Calculated properties

Within GGA-PBEsol, the hafnium titanium silicide HfTiSi [I4/mmm, No. 139] is found to have a direction-averaged resistivity scaling figure of merit (ρ_0λ) of 10.76 10⁻¹⁶ Ω m², an in-plane ρ_0 × λ (⊥ c) of 10.48 10⁻¹⁶ Ω m², a ρλ product along [001] of 11.35 10⁻¹⁶ Ω m², an energy relative to the P-62m phase of 31.28 meV per atom and a ν_VRH of 0.287.